First-principles data

Pt2Si2Y (I4/mmm), after r2SCAN structural relaxation by PBEsol + Boltzmann transport with a constant relaxation time (remark: the same calculation in r2SCAN missed its lab check on Hall coefficients for a constant mean free path) -> ordinary weak-field Hall coefficient at 295 K (negative if electron-like) (field along a) 1.81 ×10⁻¹⁰ m³/C, ordinary weak-field Hall coefficient at 295 K (negative if electron-like) (field along c) -1.06 ×10⁻¹⁰ m³/C, ordinary weak-field Hall coefficient at 295 K (negative if electron-like) (averaged over directions) 0.851 ×10⁻¹⁰ m³/C
α-MoSi2 (I4/mmm) by r2SCAN + Boltzmann transport with electron-phonon scattering (remark: this method missed its lab check on Hall coefficients for a constant mean free path) -> ordinary weak-field Hall coefficient at 295 K (negative if electron-like) (field along a) -4.78 ×10⁻¹⁰ m³/C, ordinary weak-field Hall coefficient at 295 K (negative if electron-like) (field along c) 59.0 ×10⁻¹⁰ m³/C, ordinary weak-field Hall coefficient at 295 K (negative if electron-like) (averaged over directions) 16.5 ×10⁻¹⁰ m³/C, phonon-limited Hall mobility at 295 K (from the means over directions) 110 cm²/(V s)
ScCd3 (P63/mmc), r2SCAN structure by r2SCAN + Boltzmann transport with a constant mean free path (remark: this method missed its lab check; the mean Hall coefficient's sign depends on the scattering that is assumed) -> ordinary weak-field Hall coefficient at 295 K (negative if electron-like) (field along a) -1.49 ×10⁻¹⁰ m³/C, ordinary weak-field Hall coefficient at 295 K (negative if electron-like) (field along c) 6.71 ×10⁻¹⁰ m³/C, ordinary weak-field Hall coefficient at 295 K (negative if electron-like) (averaged over directions) 1.25 ×10⁻¹⁰ m³/C
La4Pb3 (I-43d), after r2SCAN structural relaxation by HSE06 + Boltzmann transport with a constant mean free path (remark: the same calculation in r2SCAN missed its lab check; its Fermi surface is small, so slight doping could change this greatly; it has a gap, or nearly one, in some functional, so may be no metal; the mean Hall coefficient's sign depends on the scattering that is assumed) -> ordinary weak-field Hall coefficient at 295 K (negative if electron-like) -300 ×10⁻¹⁰ m³/C
Ru4Sn6Y (I-42m), after r2SCAN structural relaxation by HSE06 + Boltzmann transport with a constant mean free path (remark: the same calculation in r2SCAN missed its lab check) -> ordinary weak-field Hall coefficient at 295 K (negative if electron-like) (field along a) 4.29 ×10⁻¹⁰ m³/C, ordinary weak-field Hall coefficient at 295 K (negative if electron-like) (field along c) 10.1 ×10⁻¹⁰ m³/C, ordinary weak-field Hall coefficient at 295 K (negative if electron-like) (averaged over directions) 6.21 ×10⁻¹⁰ m³/C
CrB-type BNb (Cmcm), r²SCAN meta-GGA geometry, axes labelled b, a, c from longest to shortest by r2SCAN + Boltzmann transport with a constant relaxation time (remark: this method missed its lab check on Hall coefficients for a constant mean free path) -> ordinary weak-field Hall coefficient at 295 K (negative if electron-like) (field along a) -4.76 ×10⁻¹⁰ m³/C, ordinary weak-field Hall coefficient at 295 K (negative if electron-like) (field along b) -4.21 ×10⁻¹⁰ m³/C, ordinary weak-field Hall coefficient at 295 K (negative if electron-like) (field along c) -8.71 ×10⁻¹⁰ m³/C, ordinary weak-field Hall coefficient at 295 K (negative if electron-like) (averaged over directions) -5.89 ×10⁻¹⁰ m³/C
Sn4P3 (R-3m), r2SCAN structure by HSE06 + Boltzmann transport with a constant relaxation time (remark: the same calculation in r2SCAN missed its lab check on Hall coefficients for a constant mean free path; the mean Hall coefficient's sign depends on the scattering that is assumed) -> ordinary weak-field Hall coefficient at 295 K (negative if electron-like) (field along a) -1.59 ×10⁻¹⁰ m³/C, ordinary weak-field Hall coefficient at 295 K (negative if electron-like) (field along c) -3.65 ×10⁻¹⁰ m³/C, ordinary weak-field Hall coefficient at 295 K (negative if electron-like) (averaged over directions) -2.28 ×10⁻¹⁰ m³/C
Al2LiPt (Fm-3m), after r2SCAN structural relaxation by r2SCAN + spin-orbit coupling + Boltzmann transport with a constant mean free path (remark: the same calculation in r2SCAN missed its lab check) -> ordinary weak-field Hall coefficient at 295 K (negative if electron-like) 2.52 ×10⁻¹⁰ m³/C
CaGe2Pd2 (I4/mmm), after r2SCAN structural relaxation by PBEsol + Boltzmann transport with a constant mean free path (remark: the same calculation in r2SCAN missed its lab check) -> ordinary weak-field Hall coefficient at 295 K (negative if electron-like) (field along a) 0.376 ×10⁻¹⁰ m³/C, ordinary weak-field Hall coefficient at 295 K (negative if electron-like) (field along c) 0.992 ×10⁻¹⁰ m³/C, ordinary weak-field Hall coefficient at 295 K (negative if electron-like) (averaged over directions) 0.581 ×10⁻¹⁰ m³/C
Bi2GaLa (P6/mmm), after r2SCAN structural relaxation by PBEsol + Boltzmann transport with a constant relaxation time (remark: the same calculation in r2SCAN missed its lab check on Hall coefficients for a constant mean free path; without dispersion, so weakly bound layers or chains may lie too far apart; a component's sign depends on the scattering that is assumed; so anisotropic that a polycrystal's value can lie far from the mean) -> ordinary weak-field Hall coefficient at 295 K (negative if electron-like) (field along a) -10.1 ×10⁻¹⁰ m³/C, ordinary weak-field Hall coefficient at 295 K (negative if electron-like) (field along c) 21.0 ×10⁻¹⁰ m³/C, ordinary weak-field Hall coefficient at 295 K (negative if electron-like) (averaged over directions) 0.268 ×10⁻¹⁰ m³/C
Ag2CdMg (Fm-3m), after r2SCAN structural relaxation by LAK + Boltzmann transport with a constant relaxation time (remark: the same calculation in r2SCAN missed its lab check on Hall coefficients for a constant mean free path) -> ordinary weak-field Hall coefficient at 295 K (negative if electron-like) 0.143 ×10⁻¹⁰ m³/C
LaRuSi2 (P21/m), geometry optimized at the r²SCAN level, axis convention b < a < c by LAK + Boltzmann transport with a constant mean free path (remark: the same calculation in r2SCAN missed its lab check; a component's sign depends on the scattering that is assumed) -> ordinary weak-field Hall coefficient at 295 K (negative if electron-like) (averaged over directions) 1.58 ×10⁻¹⁰ m³/C
B2C2Lu (P4/mbm), after r2SCAN structural relaxation by HSE06 + Boltzmann transport with a constant mean free path (remark: the same calculation in r2SCAN missed its lab check) -> ordinary weak-field Hall coefficient at 295 K (negative if electron-like) (field along a) -3.02 ×10⁻¹⁰ m³/C, ordinary weak-field Hall coefficient at 295 K (negative if electron-like) (field along c) -1.40 ×10⁻¹⁰ m³/C, ordinary weak-field Hall coefficient at 295 K (negative if electron-like) (averaged over directions) -2.48 ×10⁻¹⁰ m³/C
InLu2Pd2 (P4/mbm), after r2SCAN structural relaxation by HSE06 + Boltzmann transport with a constant relaxation time (remark: the same calculation in r2SCAN missed its lab check on Hall coefficients for a constant mean free path) -> ordinary weak-field Hall coefficient at 295 K (negative if electron-like) (field along a) -2.66 ×10⁻¹⁰ m³/C, ordinary weak-field Hall coefficient at 295 K (negative if electron-like) (field along c) -21.8 ×10⁻¹⁰ m³/C, ordinary weak-field Hall coefficient at 295 K (negative if electron-like) (averaged over directions) -9.04 ×10⁻¹⁰ m³/C
P2Ti (Pnma), geometry optimized at the r²SCAN level, axis convention b < a < c by r2SCAN + Boltzmann transport with a constant mean free path (remark: this method missed its lab check; so anisotropic that a polycrystal's value can lie far from the mean) -> ordinary weak-field Hall coefficient at 295 K (negative if electron-like) (field along a) 0.517 ×10⁻¹⁰ m³/C, ordinary weak-field Hall coefficient at 295 K (negative if electron-like) (field along b) -23.7 ×10⁻¹⁰ m³/C, ordinary weak-field Hall coefficient at 295 K (negative if electron-like) (field along c) -13.7 ×10⁻¹⁰ m³/C, ordinary weak-field Hall coefficient at 295 K (negative if electron-like) (averaged over directions) -12.3 ×10⁻¹⁰ m³/C
In2LaPd (Cmcm), structure optimized with r2SCAN, axes chosen so that b > c > a by r2SCAN + Boltzmann transport with a constant relaxation time (remark: this method missed its lab check on Hall coefficients for a constant mean free path; a component's sign depends on the scattering that is assumed) -> ordinary weak-field Hall coefficient at 295 K (negative if electron-like) (field along a) 1.26 ×10⁻¹⁰ m³/C, ordinary weak-field Hall coefficient at 295 K (negative if electron-like) (field along b) -2.20 ×10⁻¹⁰ m³/C, ordinary weak-field Hall coefficient at 295 K (negative if electron-like) (field along c) 3.88 ×10⁻¹⁰ m³/C, ordinary weak-field Hall coefficient at 295 K (negative if electron-like) (averaged over directions) 0.978 ×10⁻¹⁰ m³/C
LiPd (P-6m2), after r2SCAN structural relaxation by HSE06 + Boltzmann transport with a constant mean free path (remark: the same calculation in r2SCAN missed its lab check; so anisotropic that a polycrystal's value can lie far from the mean) -> ordinary weak-field Hall coefficient at 295 K (negative if electron-like) (field along a) -2.38 ×10⁻¹⁰ m³/C, ordinary weak-field Hall coefficient at 295 K (negative if electron-like) (field along c) -1.52 ×10⁻¹⁰ m³/C, ordinary weak-field Hall coefficient at 295 K (negative if electron-like) (averaged over directions) -2.10 ×10⁻¹⁰ m³/C
GeMgNi (Pnma), geometry optimized at the r²SCAN level, axis convention b < a < c by r2SCAN + spin-orbit coupling + Boltzmann transport with a constant mean free path (remark: the same calculation in r2SCAN missed its lab check; the mean Hall coefficient's sign depends on the scattering that is assumed; so anisotropic that a polycrystal's value can lie far from the mean) -> ordinary weak-field Hall coefficient at 295 K (negative if electron-like) (field along a) -1.05 ×10⁻¹⁰ m³/C, ordinary weak-field Hall coefficient at 295 K (negative if electron-like) (field along b) -0.114 ×10⁻¹⁰ m³/C, ordinary weak-field Hall coefficient at 295 K (negative if electron-like) (field along c) -0.342 ×10⁻¹⁰ m³/C, ordinary weak-field Hall coefficient at 295 K (negative if electron-like) (averaged over directions) -0.502 ×10⁻¹⁰ m³/C
SnTa3 (Pm-3n), after r2SCAN structural relaxation by r2SCAN + Boltzmann transport with a constant relaxation time (remark: this method missed its lab check on Hall coefficients for a constant mean free path) -> ordinary weak-field Hall coefficient at 295 K (negative if electron-like) 4.62 ×10⁻¹⁰ m³/C
AuCu3-type YTl3 (Pm-3m), r2SCAN structure by PBEsol + Boltzmann transport with a constant mean free path (remark: the same calculation in r2SCAN missed its lab check; the mean Hall coefficient's sign depends on the scattering that is assumed) -> ordinary weak-field Hall coefficient at 295 K (negative if electron-like) 0.516 ×10⁻¹⁰ m³/C
CsRh2As2 (I4/mmm), r2SCAN structure by LAK + Boltzmann transport with a constant relaxation time (remark: the same calculation in r2SCAN missed its lab check on Hall coefficients for a constant mean free path; so anisotropic that a polycrystal's value can lie far from the mean) -> ordinary weak-field Hall coefficient at 295 K (negative if electron-like) (field along a) -4.41 ×10⁻¹⁰ m³/C, ordinary weak-field Hall coefficient at 295 K (negative if electron-like) (field along c) -6.34 ×10⁻¹⁰ m³/C, ordinary weak-field Hall coefficient at 295 K (negative if electron-like) (averaged over directions) -5.05 ×10⁻¹⁰ m³/C
Ga3Re (P42/mnm), after r2SCAN structural relaxation by LAK + Boltzmann transport with a constant mean free path (remark: the same calculation in r2SCAN missed its lab check) -> ordinary weak-field Hall coefficient at 295 K (negative if electron-like) (field along a) 6.37 ×10⁻¹⁰ m³/C, ordinary weak-field Hall coefficient at 295 K (negative if electron-like) (field along c) -23.0 ×10⁻¹⁰ m³/C, ordinary weak-field Hall coefficient at 295 K (negative if electron-like) (averaged over directions) -3.42 ×10⁻¹⁰ m³/C
CrB-type GeSr (Cmcm), r²SCAN meta-GGA geometry, axes labelled b, a, c from longest to shortest by r2SCAN + spin-orbit coupling + Boltzmann transport with a constant mean free path (remark: the same calculation in r2SCAN missed its lab check; so anisotropic that a polycrystal's value can lie far from the mean) -> ordinary weak-field Hall coefficient at 295 K (negative if electron-like) (field along a) -18.6 ×10⁻¹⁰ m³/C, ordinary weak-field Hall coefficient at 295 K (negative if electron-like) (field along b) 7.98 ×10⁻¹⁰ m³/C, ordinary weak-field Hall coefficient at 295 K (negative if electron-like) (field along c) -17.7 ×10⁻¹⁰ m³/C, ordinary weak-field Hall coefficient at 295 K (negative if electron-like) (averaged over directions) -9.44 ×10⁻¹⁰ m³/C
AuTe2I (Pmma), r2SCAN structure, axes b < c < a by PBEsol + Boltzmann transport with a constant relaxation time (remark: the same calculation in r2SCAN missed its lab check on Hall coefficients for a constant mean free path; without dispersion, so weakly bound layers or chains may lie too far apart; its Fermi surface is small, so slight doping could change this greatly; so anisotropic that a polycrystal's value can lie far from the mean) -> ordinary weak-field Hall coefficient at 295 K (negative if electron-like) (field along a) 43.4 ×10⁻¹⁰ m³/C, ordinary weak-field Hall coefficient at 295 K (negative if electron-like) (field along b) -321 ×10⁻¹⁰ m³/C, ordinary weak-field Hall coefficient at 295 K (negative if electron-like) (field along c) -113 ×10⁻¹⁰ m³/C, ordinary weak-field Hall coefficient at 295 K (negative if electron-like) (averaged over directions) -130 ×10⁻¹⁰ m³/C